Simulation summary

Within DFT (r2SCAN), Cr4GaN2Zn in P-6m2 is found to have a quadrupole coupling size (Ga) of 50.2 MHz, a highest NQR line (Ga) of 25.2 MHz, a field gradient Vzz (N) of 0.52 ×10²¹ V/m², a field gradient's asymmetry (N) of 0.06, a quadrupole coupling size (N) of 0.258 MHz and a highest NQR line (N) of 0.198 MHz.

Br3CrCs in C2/c was studied in r2SCAN+U+rVV10, where its energy above hull equals 0.0 meV/atom and its density equals 4.47 g/cm³.

Within DFT (r2SCAN), Ir6TiW in P4/mmm is found to have a unscreened plasma energy of free electrons of 5.38 eV, a least unscreened plasma energy over polarisations of 5.29 eV, a sunlight absorbed by an opaque piece of 37 %, a daylight through a 10 nm film of 8 %, a width of hyperbolic range of 0.00 eV and a mean interband ε2 from 800 to 2500 nm of 32.

Within DFT (r2SCAN), Mg7Sr3Zn4 in C2/m is found to have a states at the Fermi level per eV per atom of its element (Sr 4d) of 1.04 and a states at the Fermi level per eV per atom of its element (Zn 3d) of 0.005.

C17H17ClN2O3 in P-1 was studied in r2SCAN+rVV10, where its electron density of states mass equals 12 m_e, its effective density of conduction states at 300 K equals 1.1e+21 per cm³, its distance to the next conduction band equals 0.00 eV, its hole mass equals 6.6 m_e, its hole density of states mass equals 5.5 m_e and its effective density of valence states at 300 K equals 3.3e+20 per cm³.

AlOs2Sc3 in P4/mmm was studied in DFT (r2SCAN), where its calculated band gap equals 0.0 eV.

HfNb3Ta4 in P4/mmm was studied in DFT (r2SCAN), where its colour CIELAB (L*) equals 72, its colour CIELAB (a*) equals 10, its colour CIELAB (b*) equals 0.00 and its colour CIELAB (C*) equals 10.

Within r2SCAN+rVV10, AuSb4Sn5 in I4/mmm is found to have an elastic constant (C11) of 98.7 GPa, an elastic constant (C12) of 61.3 GPa, an elastic constant (C13) of 28.5 GPa, an elastic constant (C33) of 134 GPa, an elastic constant (C44) of 10.7 GPa and an elastic constant (C66) of 59.6 GPa.